DFT results

1. GaCr3S5 [P1]: r²SCAN shifted to the HSE06 gap n (λ = 589 nm, E at 60° to c) 3.55, 589 nm refractive index along an indicatrix axis inclined at 26° to b 3.62, principal refractive index at 589 nm (29° from a) 3.79
2. Li₃CoO₃ [P-1, No. 2]: r²SCAN+U shifted to the HSE06 gap principal refractive index at 589 nm (41° from a) 1.83, 589 nm refractive index along an indicatrix axis inclined at 39° to b 1.99, refractive index (589 nm, nearly ⊥ ab plane) 2.09
3. MgIn2Se4 [P-42m]: r²SCAN+rVV10 shifted to the HSE06 gap index of refraction at 589 nm for light polarized perpendicular to the c-axis 2.77, RI at 589 nm (along c) 2.74
4. LaBiCl₆ [C2/m, No. 12]: r²SCAN shifted to the HSE06 gap+SOC refractive index along the b axis at 589 nm 1.99, principal refractive index at 589 nm (31° from a) 2.09, n (λ = 589 nm, E at 47° to c) 2.11
5. Sr3Nb2O8 [R-3m]: r²SCAN shifted to the HSE06 gap index of refraction at 589 nm for light polarized perpendicular to the c-axis 1.92, RI at 589 nm (along c) 1.95
6. CoPSe [P2₁/c, No. 14]: r²SCAN shifted to the HSE06 gap n (λ = 589 nm, E at 39° to c) 4.94, refractive index along the b axis at 589 nm 4.95, principal refractive index at 589 nm (24° from a) 5.43
7. C₆H₁₃Cl₃CoN₂ [P2₁, No. 4]: r²SCAN+rVV10 shifted to the HSE06 gap refractive index along the b axis at 589 nm 1.63, principal refractive index at 589 nm (17° from a) 1.64, n (λ = 589 nm, E at 44° to c) 1.64
8. Sr₆Bi₃P [P2₁/c, No. 14]: r²SCAN+rVV10 shifted to the HSE06 gap refractive index at 589 nm for light polarized along a 3.52, refractive index along the b axis at 589 nm 3.79, index of refraction at 589 nm for light polarized perpendicular to the ab-plane 3.83
9. C14H13O5P [P-1]: r²SCAN+rVV10 shifted to the HSE06 gap n (λ = 589 nm, E at 27° to c) 1.61, principal refractive index at 589 nm (25° from a) 1.83, 589 nm refractive index along an indicatrix axis inclined at 43° to b 1.99
10. NaPdIO6 [P312]: r²SCAN shifted to the HSE06 gap index of refraction at 589 nm for light polarized perpendicular to the c-axis 2.39, RI at 589 nm (along c) 2.00
11. Y2GeMoO8 [I-4]: r²SCAN shifted to the HSE06 gap index of refraction at 589 nm for light polarized perpendicular to the c-axis 2.17, RI at 589 nm (along c) 2.06
12. Rb₂SbF₅ [Cmcm, No. 63]: r²SCAN shifted to the HSE06 gap refractive index at 589 nm for light polarized along a 1.60, refractive index along the b axis at 589 nm 1.54, RI at 589 nm (along c) 1.59
13. AuCl [P4₂/ncm, No. 138]: r²SCAN+rVV10 shifted to the HSE06 gap index of refraction at 589 nm for light polarized perpendicular to the c-axis 2.48, RI at 589 nm (along c) 2.26
14. K2TcBrCl5 [I4mm]: r²SCAN+rVV10 shifted to the HSE06 gap index of refraction at 589 nm for light polarized perpendicular to the c-axis 1.99, RI at 589 nm (along c) 2.06
15. NaSn(HPO₄)F [Pnma, No. 62]: r²SCAN+rVV10 shifted to the HSE06 gap refractive index at 589 nm for light polarized along a 1.79, refractive index along the b axis at 589 nm 1.78, RI at 589 nm (along c) 1.71
16. C19H14N2 [P-1]: r²SCAN+rVV10 shifted to the HSE06 gap 589 nm refractive index along an indicatrix axis inclined at 43° to b 1.60, n (λ = 589 nm, E at 56° to c) 2.00, principal refractive index at 589 nm (26° from a) 2.24
17. MgMnTe₄ [P2₁/c, No. 14]: r²SCAN+rVV10 shifted to the HSE06 gap principal refractive index at 589 nm (26° from a) 3.70, n (λ = 589 nm, E at 27° to c) 3.98, refractive index along the b axis at 589 nm 4.05
18. Li₂PaF₇ [C2/c, No. 15]: r²SCAN shifted to the HSE06 gap+SOC refractive index along the b axis at 589 nm 1.58, principal refractive index at 589 nm (24° from a) 1.59, n (λ = 589 nm, E at 54° to c) 1.59
19. RbAuBr₂ [R-3m, No. 166]: r²SCAN+rVV10 shifted to the HSE06 gap index of refraction at 589 nm for light polarized perpendicular to the c-axis 1.56, RI at 589 nm (along c) 1.79
20. VOBr [Pmmn, No. 59]: r²SCAN+U+rVV10 shifted to the HSE06 gap refractive index at 589 nm for light polarized along a 2.22, refractive index along the b axis at 589 nm 2.07, RI at 589 nm (along c) 2.13
21. C2H6K3O8P [P-1]: r²SCAN+rVV10 shifted to the HSE06 gap 589 nm refractive index along an indicatrix axis inclined at 4° to b 1.49, n (λ = 589 nm, E at 39° to c) 1.52, principal refractive index at 589 nm (50° from a) 1.56
22. CrSn2F11 [Iba2]: r²SCAN+U shifted to the HSE06 gap refractive index at 589 nm for light polarized along a 1.57, refractive index along the b axis at 589 nm 1.58, RI at 589 nm (along c) 1.59
23. C₁₄H₈ClCuN₅O₄ [Cc, No. 9]: r²SCAN+rVV10 shifted to the HSE06 gap principal refractive index at 589 nm (58° from a) 1.57, refractive index along the b axis at 589 nm 1.94, n (λ = 589 nm, E at 27° to c) 2.06
24. C5H7N3OS [P-1]: r²SCAN+rVV10 shifted to the HSE06 gap principal refractive index at 589 nm (42° from a) 1.58, 589 nm refractive index along an indicatrix axis inclined at 16° to b 1.77, n (λ = 589 nm, E at 22° to c) 2.07